Calculated properties

Y2CdSe4 (Imma), (001) surface by r2SCAN+rVV10 (remark: may be polar) => γ_surf 0.61 J/m^2
(001)-oriented BiCu2SbS4 surface (Pmn2_1, orthorhombic) by r2SCAN+D4 => γ_surf 0.40 J/m^2
(001)-oriented Pd4Au3Bi surface (I4/mmm, tetragonal) by r2SCAN+rVV10 => γ_surf 1.34 J/m^2
(001)-oriented FeB-type zirconium monogermanide surface by r²SCAN => γ_surf 1.41 J/m^2